Calculated properties

GGA-PBEsol predicts that CaTlSbBr2Cl4 [#5] (+3% [001] uniaxial strain) has a cell volume per atom of 33 Å3/atom.